a single gas-phase pair of neutral Sc and Hf atoms (lowest electronic state found, relative to the separated-atom limit) was studied in scalar-relativistic CCSD(T) (remark: not checked against measurements; lacks spin-orbit coupling, which matters here; less sure, as one determinant describes the pair poorly), where its interaction potential at an internuclear distance of 1.8 Å equals 2.966 eV and its interaction potential at an internuclear distance of 2 Å equals 0.545 eV.

a single gas-phase pair of neutral C and Ti atoms (lowest electronic state found, relative to the separated-atom limit) was studied in scalar-relativistic Hartree-Fock (remark: not checked against measurements), where its interaction potential at an internuclear distance of 0.35 Å equals 848.7 eV, its interaction potential at an internuclear distance of 0.4 Å equals 613.3 eV, its interaction potential at an internuclear distance of 0.45 Å equals 457.7 eV, its interaction potential at an internuclear distance of 0.5 Å equals 346.8 eV, its interaction potential at an internuclear distance of 0.6 Å equals 197.0 eV and its interaction potential at an internuclear distance of 0.7 Å equals 110.0 eV.

Within scalar-relativistic r2SCAN, a single gas-phase pair of neutral Rb and Sb atoms (lowest electronic state found, relative to the separated-atom limit) (remark: not checked against measurements) is found to have an interaction potential at an internuclear distance of 1.3 Å of 75.42 eV, an interaction potential at an internuclear distance of 1.4 Å of 52.41 eV, an interaction potential at an internuclear distance of 1.5 Å of 36.42 eV, an interaction potential at an internuclear distance of 1.6 Å of 25.32 eV, an interaction potential at an internuclear distance of 1.8 Å of 12.30 eV and an interaction potential at an internuclear distance of 2 Å of 6.034 eV.

an isolated pair of neutral H and Kr atoms (lowest electronic state found, relative to the separate atoms) was studied in scalar-relativistic Hartree-Fock (remark: not checked against measurements), where its interaction potential at an internuclear distance of 2 Å equals 0.775 eV, its interaction potential at an internuclear distance of 2.2 Å equals 0.462 eV, its interaction potential at an internuclear distance of 2.4 Å equals 0.271 eV and its interaction potential at an internuclear distance of 2.6 Å equals 0.156 eV.